DFT results

Calculations on rhombohedral Ta2SrNaO6 in R-3, rhombohedral with PBEsol yield a crystallographic density Dx of 7.55 g cm⁻³ and a total DOS at the Fermi energy of 0.17 per eV per atom.
Calculations on trigonal HfLi2As2 in P-3m1, trigonal with HSEsol yield a crystallographic density Dx of 6.35 g cm⁻³ and a decomposition energy ΔEd (compound minus competing phases) of -31 meV per atom.
With MS2, we obtain for ilmenite-type TiSnO3 in R-3 a crystallographic density Dx of 4.43 g cm⁻³.
With r2SCAN, we obtain for tetragonal TiBeCu2Se4 in P-42m, tetragonal a crystallographic density Dx of 4.83 g cm⁻³, a decomposition energy ΔEd (compound minus competing phases) of 15 meV per atom and a cohesion energy of 4.09 eV per atom.
With r2SCAN, we obtain for KNa5AlAs3 in P-1 a crystallographic density Dx of 2.70 g cm⁻³, a decomposition energy ΔEd (compound minus competing phases) of 31 meV per atom and a cohesion energy of 2.45 eV per atom.
Calculations on hexagonal Sn4Zn2Li3 in P6_3/mmc, hexagonal with r2SCAN yield a crystallographic density Dx of 5.34 g cm⁻³, a decomposition energy ΔEd (compound minus competing phases) of -12 meV per atom, a cohesion energy of 2.58 eV per atom and a total DOS at the Fermi energy of 0.20 per eV per atom.
Calculations on orthorhombic Au3Ag2Rb in Cmmm, orthorhombic with r2SCAN yield a crystallographic density Dx of 11.07 g cm⁻³, a decomposition energy ΔEd (compound minus competing phases) of 38 meV per atom, a cohesion energy of 2.94 eV per atom and a total DOS at the Fermi energy of 0.23 per eV per atom.
With r2SCAN, we obtain for Ca2Te2O7 in Fd-3m a crystallographic density Dx of 4.95 g cm⁻³, a decomposition energy ΔEd (compound minus competing phases) of 199 meV per atom, a cohesion energy of 4.45 eV per atom and a total DOS at the Fermi energy of 0.21 per eV per atom.